First-principles data

We ran PBE+D3(BJ)+SOC on a 2D sheet of cuprous iodide (CuI) (space group P3m1, no. 156) (1L nanosheet) and found that its hole effective mass (harmonic mean over directions) is 0.435 m_0.

When a NiTeSe(11-20) slab (space group P3m1, no. 156) (slab thickness = 7.4 Å) is calculated with PBEsol, the E_surf is 0.79 J/m2.

We ran PBEsol+D3(BJ) on a Mg2Zn4S3Te3(010) slab (space group Cm, no. 8) (slab thickness = 12.4 Å) and found that its theoretical smallest direct gap is 1.718 eV.

We ran MACE-MPA-0+D3(BJ) (machine-learned potential) on Vac_Al^0 in LaYAl2O6 (space group R32, no. 155) (pure-element reservoirs, 40-atom supercell) and found that its E_form is 11.75 eV.